Calculated properties

ordered MgSe0.5Te0.5 (space group P3m1) / PBE0+SOC / cell volume per atom: 30 Å^3/atom
LaTiPt2Zn (space group I-4m2) / r2SCAN meta-GGA / formation energy: -0.9 eV atom⁻¹